First-principles data

When an O atom (in C6H17HfN2O; bonded to H and Hf; accepting an H bond from O) of the adsorbed product of the step O-Hf(NEtMe)3* + H2O → O-Hf(NEtMe)2(OH)* + HNEtMe (earlier: Hf(NEtMe)4 binds at O-H and loses NEtMe as HNEtMe) on hydroxylated α-Al2O3(0001), with 15.3 bridging OH per nm² (coverage 0.73 per nm²) is calculated with PBEsol ΔSCF on r²SCAN+rVV10 geometries (remark: its lab check passed, but had no case like this; the product may have lower forms), the O 1s BE (vs. E_vac of the adsorbate-free surface, one-point calibration to experiment) is 535.19 eV and the EB(O 1s) − EB(substrate O 1s) is 0.85 eV.
When a surface O atom (bonded to Si, and to Si of the adsorbate; 0.9 Å below the adsorbate-free surface's top heavy atom) beside reacted SiF4 (split into F3Si (on O) and F (on Si)) on dried non-crystalline SiO2 with strained, surface-exposed Si and free OH at an areal density of 1.4 nm⁻² (θ = 0.69 nm⁻²) is calculated with HSE06 ΔSCF on r²SCAN+rVV10 geometries (remark: its lab check passed, but had no case like this; one small patch, and a learned potential made the glass; the surface is metastable, as it has a lower form; other products may be lower), the O 1s BE (vs. E_vac of the adsorbate-free surface, one-point calibration to experiment) is 538.90 eV and the EB(O 1s) − EB(substrate O 1s) is 0.74 eV.